[GGA-PBEsol] D022 TiAl3: resistivity–mean free path product in the basal plane = 14.01 10⁻¹⁶ Ω m², ρ_0 × λ (∥ c) = 14.76 10⁻¹⁶ Ω m²
[GGA-PBEsol] Ag, (001) plane strained biaxially by +0.75%: resistivity–mean free path product in the basal plane = 8.363 10⁻¹⁶ Ω m², ρ_0 × λ (∥ c) = 8.380 10⁻¹⁶ Ω m², strain energy E_s = 0.019 meV per atom, mean biaxial stress (tension positive) = 0.476 GPa
[r²SCAN] AlB2-type ScB2 (P6/mmm): resistivity–mean free path product in the basal plane = 9.932 10⁻¹⁶ Ω m², ρ_0 × λ (∥ c) = 11.98 10⁻¹⁶ Ω m²
[r²SCAN] MoRu3 (P-6m2): resistivity–mean free path product in the basal plane = 5.245 10⁻¹⁶ Ω m², ρ_0 × λ (∥ c) = 6.532 10⁻¹⁶ Ω m²
[GGA-PBEsol] B2 MgLa (Pm-3m), +2% uniaxial strain along [001], other dimensions held: resistivity–mean free path product in the basal plane = 14.73 10⁻¹⁶ Ω m², ρ_0 × λ (∥ c) = 14.64 10⁻¹⁶ Ω m², strain energy E_s = 1.834 meV per atom, uniaxial normal stress (compression negative) = 0.908 GPa
[GGA-PBEsol] hexagonal PdTe, (0001) plane strained biaxially by +1.5%: resistivity–mean free path product in the basal plane = 11.48 10⁻¹⁶ Ω m², ρ_0 × λ (∥ c) = 6.956 10⁻¹⁶ Ω m², strain energy E_s = 5.385 meV per atom, mean biaxial stress (tension positive) = 2.654 GPa
[r²SCAN] RbS2 (I4/mmm): resistivity–mean free path product in the basal plane = 33.16 10⁻¹⁶ Ω m², ρ_0 × λ (∥ c) = 9.705 10⁻¹⁶ Ω m²
[GGA-PBE] Pt, under biaxial strain of +3% in the (001) plane, other dimensions fixed: resistivity–mean free path product in the basal plane = 3.823 10⁻¹⁶ Ω m², ρ_0 × λ (∥ c) = 3.713 10⁻¹⁶ Ω m², strain energy E_s = 41.35 meV per atom, mean biaxial stress (tension positive) = 13.08 GPa
[GGA-PBEsol] delta-AuSn, under an applied pressure of 4 GPa: resistivity–mean free path product in the basal plane = 10.11 10⁻¹⁶ Ω m², ρ_0 × λ (∥ c) = 11.96 10⁻¹⁶ Ω m²
[GGA-PBEsol] Ta2Mo3 (R-3m): resistivity–mean free path product in the basal plane = 8.243 10⁻¹⁶ Ω m², ρ_0 × λ (∥ c) = 10.56 10⁻¹⁶ Ω m², Hill-averaged Poisson ratio = 0.319, longitudinal sound velocity v_l (polycrystalline) = 5.418 km/s, transverse elastic wave velocity in the polycrystal = 2.794 km/s, Θ_D (elastic) = 368.4 K
[GGA-PBEsol] TaVC2 (P3m1), with the lattice vectors of TaSiC2: resistivity–mean free path product in the basal plane = 13.22 10⁻¹⁶ Ω m², ρ_0 × λ (∥ c) = 4.988 10⁻¹⁶ Ω m²
[GGA-PBEsol] ω-Ti: resistivity–mean free path product in the basal plane = 13.65 10⁻¹⁶ Ω m², ρ_0 × λ (∥ c) = 15.46 10⁻¹⁶ Ω m²
[r²SCAN] hcp Mg (P6_3/mmc): resistivity–mean free path product in the basal plane = 10.74 10⁻¹⁶ Ω m², ρ_0 × λ (∥ c) = 10.09 10⁻¹⁶ Ω m²
[GGA-PBEsol] β1-Cu3Al (Fm-3m), +0.8% biaxial strain in the (001) plane: resistivity–mean free path product in the basal plane = 7.078 10⁻¹⁶ Ω m², ρ_0 × λ (∥ c) = 7.112 10⁻¹⁶ Ω m², strain energy E_s = 0.114 meV per atom, mean biaxial stress (tension positive) = 0.260 GPa
[r²SCAN] CaF2-type NiSi2, uniaxial strain ∥ [001]: -1.5%: resistivity–mean free path product in the basal plane = 13.62 10⁻¹⁶ Ω m², ρ_0 × λ (∥ c) = 15.01 10⁻¹⁶ Ω m², strain energy E_s = 1.006 meV per atom, uniaxial normal stress (compression negative) = -1.453 GPa
[r²SCAN] tetragonal Pt2Si, (001) plane strained biaxially by +3%: resistivity–mean free path product in the basal plane = 8.010 10⁻¹⁶ Ω m², ρ_0 × λ (∥ c) = 16.54 10⁻¹⁶ Ω m², strain energy E_s = 12.69 meV per atom, mean biaxial stress (tension positive) = -0.423 GPa
[GGA-PBEsol] L10 AuCu, (001) plane strained biaxially by +0.5%: resistivity–mean free path product in the basal plane = 7.577 10⁻¹⁶ Ω m², ρ_0 × λ (∥ c) = 8.709 10⁻¹⁶ Ω m², strain energy E_s = 0.278 meV per atom, mean biaxial stress (tension positive) = 0.550 GPa
[GGA-PBEsol] Zr2CN (P-3m1): resistivity–mean free path product in the basal plane = 21.66 10⁻¹⁶ Ω m², ρ_0 × λ (∥ c) = 8.083 10⁻¹⁶ Ω m²
[r²SCAN] ordered Ta0.5Nb0.5C (P-6m2): resistivity–mean free path product in the basal plane = 11.23 10⁻¹⁶ Ω m², ρ_0 × λ (∥ c) = 6.488 10⁻¹⁶ Ω m²
[GGA-PBEsol] SnCu (P63/mmc), on the lattice of AlCu: resistivity–mean free path product in the basal plane = 4.971 10⁻¹⁶ Ω m², ρ_0 × λ (∥ c) = 7.898 10⁻¹⁶ Ω m²
[GGA-PBEsol] SrGa2 (P6/mmm): resistivity–mean free path product in the basal plane = 16.34 10⁻¹⁶ Ω m², ρ_0 × λ (∥ c) = 33.20 10⁻¹⁶ Ω m²
[r²SCAN] TiRuPtSi2 (I-4m2): resistivity–mean free path product in the basal plane = 15.78 10⁻¹⁶ Ω m², ρ_0 × λ (∥ c) = 9.140 10⁻¹⁶ Ω m², Hill-averaged Poisson ratio = 0.335, longitudinal sound velocity v_l (polycrystalline) = 5.811 km/s, transverse elastic wave velocity in the polycrystal = 2.895 km/s, Θ_D (elastic) = 391.4 K
[PBE+D4] face-centered tetragonal In: resistivity–mean free path product in the basal plane = 6.833 10⁻¹⁶ Ω m², ρ_0 × λ (∥ c) = 7.710 10⁻¹⁶ Ω m²
[r²SCAN] hexagonal YSi2, with the lattice vectors of YGa2: resistivity–mean free path product in the basal plane = 6.891 10⁻¹⁶ Ω m², ρ_0 × λ (∥ c) = 14.84 10⁻¹⁶ Ω m²